Simulation summary

## Y₄NbN₅ (I4, tetragonal), (110) facet, 5.3 Å thick film
PET-OMat-S (machine-learned potential) results
surface energy: 1.4 J/m2

## Mg₃La₄Y (P4/mmm, tetragonal), (110) facet, 5.4 Å thick film
HSEsol results
remark: doubtful: it includes the strain energy of another functional's geometry
surface energy: 0.8 J/m2